Simulation summary

amorphous Si37Te63 | r2SCAN+rVV10 (remark: a learned potential made the glass) | mass per unit volume: 4.315 g/cm^3 | E: 19.2 GPa | ⟨CN⟩: 2.76 | mean bond length ⟨d⟩: 2.527 Å | per-atom formation energy: 0.0219 eV per atom
amorphous titanium bismuth gallium tantalum oxide (Ti0.48Bi0.29Ga0.17Ta0.06O1.8) | r2SCAN with HSE06's shift (remark: a learned potential made the glass) | computed optical band gap E_g from the Tauc plot: 3.81 eV | refractive index at a wavelength of 633 nm: 2.334
amorphous Hf61Zr23Si16 oxynitride with 39% N | r²SCAN (remark: a learned potential made the glass) | low-frequency dielectric constant: 22.0
a-SiZrON (36.7 at.% Si, 4.1 at.% Zr, 14.2 at.% O and 45 at.% N) | r2SCAN with HSE06's shift (remark: a learned potential made the glass) | computed optical band gap E_g from the Tauc plot: 3.63 eV | refractive index at a wavelength of 633 nm: 2.024